First-principles data

1. Ba4Ti11O26 [P1], neutral Ba vacancy, site 1a at 0.49 0.99 1.0, Ba-rich: DFT-r2SCAN net moment change 0.0 Bohr magnetons
2. Rb2Se2 [P-62m], chlorine-on-selenium substitution, 4h site at (1/3, 2/3, 0.2): r²SCAN+rVV10 with HSE06 band edges no. of unpaired electrons for defect charge +1 0.00, no. of unpaired electrons for defect charge 0 1, no. of unpaired electrons for defect charge -1 0.00